DFT results

| formula | symmetry | case | theory | remark | first plasmon energy E_p (best-conducting or mean polarisation) [eV] |
|---|---|---|---|---|---|
| Hg2InNbS2 | No. 187 | - | r2SCAN+rVV10, for the best-conducting or the mean polarisation | - | 14.44 |
| NaRaNiGe | No. 63 | - | r2SCAN, for the best-conducting or the mean polarisation | above a zero of ε1 at 4.09 eV that is too damped to count | 8.26 |
| BaNb5O8 | P4/m | - | r2SCAN, for the best-conducting or the mean polarisation | above a zero of ε1 at 0.70 eV that is too damped to count | 2.99 |
| LiPtBi | F-43m | wavelength: 633, thickness: 10 | r2SCAN, for the best-conducting or the mean polarisation | above a zero of ε1 at 3.34 eV that is too damped to count | 14.38 |
| MgNi2Ga | No. 225 | - | r2SCAN, for the best-conducting or the mean polarisation | - | 15.36 |
| Pd2Sb | No. 139 | - | r2SCAN, for the best-conducting or the mean polarisation | - | 13.91 |
| ordered LiCd0.5Zn0.5 | No. 216 | - | r2SCAN+rVV10, for the best-conducting or the mean polarisation | - | 2.92 |
| BaIn2Ga2 | No. 139 | wavelength: 300, thickness: 10 | PBEsol, for the best-conducting or the mean polarisation | - | 11.25 |
| ThPSe | No. 129 | - | r2SCAN+rVV10, for the best-conducting or the mean polarisation | above a zero of ε1 at 1.84 eV that is too damped to count | 17.44 |
| SrCuSi | No. 187 | - | r2SCAN, for the best-conducting or the mean polarisation | above a zero of ε1 at 0.92 eV that is too damped to count | 3.09 |
| NaAl6Ge | No. 63 | wavelength: 633, thickness: 10 | r2SCAN+rVV10, for the best-conducting or the mean polarisation | - | 15.27 |
| LiMgIn | No. 194 | wavelength: 800, thickness: 10 | PBEsol, for the best-conducting or the mean polarisation | - | 10.95 |
| BaMg2Pb2 | No. 139 | - | r2SCAN, for the best-conducting or the mean polarisation | - | 10.60 |
| Zr2Nb3 | No. 139 | wavelength: 633, thickness: 10 | PBE, for the best-conducting or the mean polarisation | - | 11.97 |
| LuRh7 | No. 225 | wavelength: 633, thickness: 10 | PBEsol, for the best-conducting or the mean polarisation | - | 10.23 |
| SrGaAl | No. 194 | - | r2SCAN, for the best-conducting or the mean polarisation | above a zero of ε1 at 1.16 eV that is too damped to count | 11.60 |